Formula  Method  Remark  E$_{act}$ vs. separately adsorbed reactants [eV]
reaction Al(CH3CH(CH2)CH3)3Cl* + Ti(N(CH3)2)2Cl* → Ti(CH3CH(CH2)CH3)(N(CH3)2)2Cl* + Al(CH3CH(CH2)CH3)2Cl* on Al-terminated γ-TiAl(110)  r²SCAN+rVV10//rev-vdW-DF2  the same calculation in rev-vdW-DF2 missed its lab check; the energy of spin polarization is rev-vdW-DF2's; a lower minimum lies just before the saddle; the slab's lower magnetic state isn't used  1.68
step in which adsorbed CCHCHCHCC and adsorbed O react to give adsorbed CCCHCHCC and adsorbed OH on Mo(321)  optB88-vdW//rev-vdW-DF2  the same calculation in rev-vdW-DF2 missed its lab check  1.71